1. Sc3Ir4Ga [Pmmm]: r2SCAN perceptual lightness L* 74, CIE 1976 a* coordinate 2, b* 6, C* 6
2. YRhAu2 [I-4m2]: r2SCAN perceptual lightness L* 79, CIE 1976 a* coordinate 1, b* 1, C* 2
3. tetragonal Nb-Mn-Al compound NbMnAl2 [P4/mmm, tetragonal]: r2SCAN perceptual lightness L* 78, CIE 1976 a* coordinate 1, b* 0.00, C* 1
4. monoclinic scandium zirconium niobium nitride (Sc2Zr3NbN6) [C2/m, monoclinic]: r2SCAN perceptual lightness L* 91, CIE 1976 a* coordinate -6, b* 24, C* 25
5. cubic Li-Mg-Ir compound LiMg2Ir [Fm-3m, cubic]: r2SCAN perceptual lightness L* 84, CIE 1976 a* coordinate 1, b* 4, C* 4
6. orthorhombic tantalum copper silicide (Ta2CuSi) [Amm2, orthorhombic]: r2SCAN perceptual lightness L* 76, CIE 1976 a* coordinate 2, b* 5, C* 5
7. tetragonal Mg-Pd-Al compound Mg5PdAl [P4/mmm, tetragonal]: r2SCAN perceptual lightness L* 89, CIE 1976 a* coordinate 0.00, b* -2, C* 2
8. monoclinic YSbAs2 [Pm, monoclinic]: r2SCAN+rVV10 perceptual lightness L* 80, CIE 1976 a* coordinate -1, b* 5, C* 5
9. triclinic Ag-Zn-Al compound Ag4Zn3Al2 [P-1, triclinic]: r2SCAN perceptual lightness L* 85, CIE 1976 a* coordinate 1, b* -2, C* 2
10. tetragonal copper gold germanide (Cu4Au4Ge) [I4/mmm, tetragonal]: r2SCAN perceptual lightness L* 86, CIE 1976 a* coordinate 2, b* 7, C* 7
11. Sr2Ni3Ge5 [Ibam]: r2SCAN perceptual lightness L* 74, CIE 1976 a* coordinate 3, b* 7, C* 8
12. orthorhombic Ba-Mg-Ag compound Ba6MgAg5 [Cmmm, orthorhombic]: r2SCAN perceptual lightness L* 66, CIE 1976 a* coordinate -5, b* -19, C* 19
13. Sr2Pt3Zn6 [P-62m]: r2SCAN perceptual lightness L* 83, CIE 1976 a* coordinate 0.00, b* 3, C* 3
14. shandite Rh3Tl2S2: r2SCAN perceptual lightness L* 74, CIE 1976 a* coordinate -1, b* 11, C* 12
15. hexagonal La-Pt-Zn compound LaPtZn [P-6m2, hexagonal]: r2SCAN perceptual lightness L* 77, CIE 1976 a* coordinate 9, b* 5, C* 11
16. CaIrPdSn2 [P4/nmm]: r2SCAN perceptual lightness L* 80, CIE 1976 a* coordinate 2, b* 14, C* 14